Computed values

## H3O⁺-assisted cleavage of the Si–N bond by H3PO4 in water for the Si(CH3)2(NH2)-NHSiH3 cluster model of SiCN, associative route in 1 M pre-associated etchant with 3 extra explicit solvent waters, an alternative to the lowest-lying route located
PBE0-D3(BJ)/SMD//B3LYP-D4 results
remark: this method missed its lab check; rough, as a constrained structure stands in for a saddle; ωB97M-V's Si-N barriers are far below those from measured etch rates
Gibbs energy barrier at 25 °C (largest rise from the reactants or any minimum reached first): 37.9 kJ/mol